Calculated properties

compound & space group & case & theory & directionally averaged κ$_{L}$ at room temperature from the r2SCAN phonon BTE with one element's mass altered [W/(m·K)] & lattice thermal conductivity along the most conductive direction at room temperature (BTE, r2SCAN, atomic mass of one element changed) [W/(m·K)] & smallest principal component of the lattice thermal conductivity tensor at room temperature from the Boltzmann transport equation with r²SCAN and a modified mass for one element [W/(m·K)] & r2SCAN-BTE phonon thermal conductivity anisotropy factor (highest/lowest direction) at room temperature after changing the atomic mass of one element & r2SCAN BTE isotope-pure κ$_{ph}$ at room temperature, averaged over directions, with one element assigned a different mass [W/(m·K)] & mean fractional linewidth ⟨Γ/ω⟩ at room temperature from the phonon BTE (r2SCAN, one element assigned a different mass) [%] \\
\hline
Hf2 K1 N3 & I4/mmm & temperature: 300, mass of: K, mass: 133.0 & Boltzmann equation in r²SCAN, with K's mass set to 133 & 20.63 & 21.09 & 19.73 & 1.07 & 20.97 & 1.00 \\
Hg2Cd2TeSe3 & C2 & temperature: 300, mass of: Cd, mass: 200.6 & Boltzmann equation in r²SCAN+rVV10, with Cd's mass set to 200.6 & 0.51 & 0.54 & 0.48 & 1.13 & 0.51 & 6.89 \\